rev-vdW-DF2 on r2SCAN+rVV10 geometries run on amorphous GeSe2, one CO molecule, at one cell's lowest site, centred 3.41 Å from the nearest atom of the undisturbed glass, closest contact C to Se 3.16 Å (remark: not checked against measurements; a learned potential made the glass) finished: solution energy E_sol (gas-phase reference, negative = bound) = -0.30 eV
r2SCAN+rVV10 run on germanium dangling bond with two Si back-bonds and one Ge back-bond near the SiO2/Si0.75Ge0.25(001) interface, Si0.75Ge0.25 relaxed, 0.9 Å into the Si0.75Ge0.25 from interface 1, total charge 0, reaction: Ge• + HCl → Ge-Cl + H (remark: one path at one site in one model; an end point may not be fully relaxed; not checked against measurements) finished: reaction energy from isolated reactants to isolated products = 0.93 eV
RPBE//rev-vdW-DF2 run on surface reaction Si3H8* → SiH3SiHSiH3* + H* on the (110) face of CsCl-type RuSi with mixed Ru–Si termination and 2.1 preadsorbed C(CH2)3 per nm², 0.97 nm² cell, tmm: trimethylenemethane (remark: not checked against measurements; an adsorbate has partly split; it may split as it lands; the surface itself rearranges; a bond is so stretched that an adsorbate may be little more than its pieces; the layer rearranges into a higher form than its reference, and a lower one may exist) finished: reaction energy E_rxn, non-interacting separate adsorbates = 0.39 eV
LAK on r2SCAN geometries run on gallium zinc oxide (amorphous, 1 Ga per 1 Zn), Zn atom (bonded to 4 O; 2.80 Å from the defect) at interstitial H (charge +1; as a hydroxyl; nearest metals Zn at 2.5 Å, Ga at 2.5 Å, Ga at 2.5 Å, Ga at 2.6 Å and Zn at 2.8 Å) (remark: such values missed their lab check; a learned potential made the glass; includes a lasting rearrangement of the glass) finished: ⁶⁷Zn C_Q = -12.2 MHz
collision-limit rate theory on PBE0-D3(BJ)//ωB97X-D3(BJ) run on gas-phase proton-transfer reaction Ti(CH3)Cl3 + HCOOH → Ti(HCOO)(CH3)Cl2 + HCl (remark: the same calculation in ωB97M-V missed its lab check on rates; no saddle was found, and the real rate may be far lower; a second search found a slower path, over a saddle) finished: base-10 logarithm of an upper limit to the limiting high-pressure rate constant k∞ in cm³ molecule⁻¹ s⁻¹ at 100 °C = -13.3, base-10 logarithm of an upper limit to the limiting high-pressure rate constant k∞ in cm³ molecule⁻¹ s⁻¹ at 200 °C = -12.6, base-10 logarithm of an upper limit to the limiting high-pressure rate constant k∞ in cm³ molecule⁻¹ s⁻¹ at 300 °C = -12.1, base-10 logarithm of an upper limit to the limiting high-pressure rate constant k∞ in cm³ molecule⁻¹ s⁻¹ at 400 °C = -11.8
TASK on r2SCAN+rVV10 geometries run on polar Pca2_1 HfO2(001) slab between the (110) faces of two tungsten electrodes shorted together, 8 cation planes thick, bcc W strained to fit the film, abrupt single-domain model, polarization counted from cubic fluorite, with 1/2 O added and 1/2 H added for each outermost cation at its top interface, polarized away from the top interface (remark: not checked against measurements) finished: electric field in the film perpendicular to the interfaces (positive in the polarisation direction) = 1.6 MV/cm
r2SCAN molecular dynamics run on surface obtained by adding 4.8 O atoms per nm² to bare Al(111), recoil ejection of Al from the surface, kick along the outward normal to the Al atom, which has 8 Al-Al and 2 Al-O bonds to the surface and lies 0.70 Å below the highest atom, 0.83 nm² cell at 0 K, one trajectory after a recoil of 6.754 eV finished: atomic-sphere-projected spin magnetic moment of the aluminum at 7.85 fs into the trajectory = 0.00 μ_B, atomic-sphere-projected spin magnetic moment of the aluminum at 15.95 fs into the trajectory = 0.00 μ_B, atomic-sphere-projected spin magnetic moment of the aluminum at 22.92 fs into the trajectory = 0.00 μ_B, atomic-sphere-projected spin magnetic moment of the aluminum at 31.96 fs into the trajectory = 0.00 μ_B, atomic-sphere-projected spin magnetic moment of the aluminum at 42.26 fs into the trajectory = 0.00 μ_B, atomic-sphere-projected spin magnetic moment of the aluminum at 52.21 fs into the trajectory = 0.00 μ_B
DD-PBE0 on HSE06 geometries run on hexagonal lanthanum oxide (space group P-3m1), N–N defect pair (N_O–N_O), charge +1, spin 1/2, on the O site with 6 La at a mean 2.73 Å and the O site with 4 La at a mean 2.39 Å, about Cs symmetry, nucleus: N with 1 N at 1.36 Å and 3 La at 2.34 to 2.50 Å, part of the defect, 1.36 Å from the atom with the most spin (remark: this charge is never the stable one) finished: isotropic ¹⁴N hfcc = 8.35 MHz, ¹⁴N anisotropic hyperfine constant b (A∥ = a + 2b) = 18.5 MHz, ¹⁴N nuclear quadrupole coupling constant = -4.05 MHz, atomic spin population (Voronoi partitioning) = 0.389 electrons
HSE06 run on α-quartz silica, Ga–Zr defect pair (Ga_Si–Zr_Si), charge 0, spin 1/2, about C1 symmetry, nucleus: Zr with 4 O at 1.90 to 2.05 Å, part of the defect, 2.05 Å from the atom with the most spin (remark: HSE06, which gave the structure, may spread the hole too far; the isotropic part is numerically unsure by about 3 MHz; the isotropic part lacks core polarization) finished: A(⁹¹Zr) principal value (smallest in magnitude) = 4.79 MHz, ⁹¹Zr principal hyperfine coupling constant of intermediate magnitude = 22.0 MHz, largest-magnitude principal value of the ⁹¹Zr hyperfine tensor = 22.2 MHz
r2SCAN+rVV10 with HSE06 band edges run on antimonselite (antimony selenide), Zn interstitial (remark: a further charge may be stable; a lower state may be missing) finished: most positive thermodynamically stable charge state = 2 e, lower end of the stable charge-state range = 0.00 e
PBEsol on rescaled r2SCAN geometries run on molybdenum (space group Im-3m), Ti_Mo + B_i defect complex, 108-site supercell, 1.98 Å apart, sharing 4 host neighbours, B beside 5 Mo (remark: not checked against measurements; the interaction reaches far, so further shells and periodic images may matter) finished: binding energy of the complex (positive if association is favoured) = 0.079 eV
RPBE//rev-vdW-DF2 run on reaction H2* → 2 H* on Al-terminated γ-TiAl(110) precovered with 13.9 N per nm², 1.37 nm² cell (remark: the surface itself rearranges; the layer rearranges into a lower form than its reference; an adsorbed state may be short-lived; the layer has a lower arrangement that the search missed; counts from the reactant's rearranged layer; the top may be too high, as its layer is in a higher form than the reactant's; may include a further rebuilding of the surface; a lower path may have been missed) finished: barrier height from the adsorbed reactant to the transition state = 0.15 eV
r2SCAN run on indium zinc oxide (amorphous, 5 In per 1 Zn), O atom (bonded to 4 In; 3.25 Å from the defect) at interstitial H (charge +1; as a hydroxyl; nearest metals In at 2.6 Å, In at 2.7 Å, In at 2.8 Å, In at 2.9 Å and In at 3.0 Å) (remark: such values missed their lab check; a learned potential made the glass) finished: NQCC C_Q for ¹⁷O = -3.18 MHz, quadrupolar asymmetry = 0.83
r2SCAN on r2SCAN+rVV10 geometries run on bare CoSi2(111), ending in a Si-Co-Si trilayer, surface Si atom (bonded to 4 Co and 2 Si, and to P of the adsorbate; 1.5 Å below the adsorbate-free surface's top heavy atom) beside reacted PCl3 (split into P (on Co and Si), 2 × Cl (on Si) and Cl (on Co and Si)), coverage 0.91 per nm² (remark: other products may be lower) finished: ground-state Bader charge of Si = 0.71 e, Bader charge of Si with the core hole (hole charge included) = -0.39 e
RPBE ΔSCF on r2SCAN+rVV10 geometries run on clean (111) surface of silver, surface Ag atom (bonded to 9 Ag, and to Ti of the adsorbate; 0.1 Å below the adsorbate-free surface's top heavy atom) beside the adsorbed product of the step TiCl4 → TiCl3* + Cl*, coverage 0.87 per nm² (remark: its lab check passed, but had no case like this; the product may have lower forms) finished: Ag 3d5/2 binding energy (referenced to the Fermi level, calibrated to one measured line) = 368.40 eV, XPS chemical shift of Ag 3d5/2 from the substrate component = 0.09 eV
HISS run on wurtzite zinc oxide (space group P63mc), As substituting for O, net spin 1 μB at charge +4 and 0 μB at charge +3 (remark: it has rearranged away from the named sites; one charge is never the lowest (negative U); the same atoms are lower as another defect; an unsure charge correction; such values missed their lab check) finished: PL FWHM (0 K, electron capture, initial charge +4) = 0.44 eV